orthorhombic AlNi3Fe3Sb (space group Amm2, orthorhombic) | AM05 | density of states within about 0.2 eV of the Fermi energy 0.816 states/eV per atom | electron spin polarization in an energy window around EF -31.63 % | max. atomic spin moment ms 1.986 Bohr magnetons
orthorhombic Ni7Pd (space group Pmmm, orthorhombic), ε_biax = +1.5% in the (001) plane | PBE | density of states within about 0.2 eV of the Fermi energy 1.710 states/eV per atom | electron spin polarization in an energy window around EF -80.07 % | max. atomic spin moment ms 0.684 Bohr magnetons | E(ε) − E(0) 4.856 meV/atom | average in-plane stress (tensile positive) 4.714 GPa
cubic Te (space group Pm-3m, cubic), strained +3.38% in shear between [100] and [001] | PW91+SOC | density of states within about 0.2 eV of the Fermi energy 0.599 states/eV per atom | average vF 13.87 10⁵ m/s | E(ε) − E(0) 0.089 meV/atom | stress in shear 0.104 GPa
TiCl2, nanosheet, lattice fixed to that of TiS2 | r²SCAN | density of states within about 0.2 eV of the Fermi energy 0.967 states/eV per atom
cubic AuTa3 (space group Pm-3n, cubic), lattice fixed to that of V3Au | PBEsol | density of states within about 0.2 eV of the Fermi energy 0.961 states/eV per atom
cubic FeBaO3 (space group Pm-3m, cubic) | r²SCAN | density of states within about 0.2 eV of the Fermi energy 0.119 states/eV per atom | electron spin polarization in an energy window around EF 81.16 % | max. atomic spin moment ms 3.288 Bohr magnetons
monoclinic Nb2TaHfN4 (space group P2/m, monoclinic), external pressure of 10 GPa | SCAN | density of states within about 0.2 eV of the Fermi energy 0.359 states/eV per atom
ThCr2Si2-type Fe2BaAs2 | PBE | density of states within about 0.2 eV of the Fermi energy 0.703 states/eV per atom
monoclinic ordered Nb0.5Ta0.5S2 (space group P2/m, monoclinic), external pressure of 1 GPa | LDA | density of states within about 0.2 eV of the Fermi energy 0.498 states/eV per atom
BC8 Ge | PBEsol | density of states within about 0.2 eV of the Fermi energy 0.204 states/eV per atom | energy difference ΔE with respect to the P43212 phase 8.35 meV/atom
γ-AlTi, external pressure of 3 GPa | LDA | density of states within about 0.2 eV of the Fermi energy 0.905 states/eV per atom | average vF 3.682 10⁵ m/s
monoclinic SnPdCu2 (space group P21/m, monoclinic), ε_biax = +0.5% in the (001) plane | r²SCAN | density of states within about 0.2 eV of the Fermi energy 0.338 states/eV per atom | E(ε) − E(0) 0.344 meV/atom | average in-plane stress (tensile positive) 0.820 GPa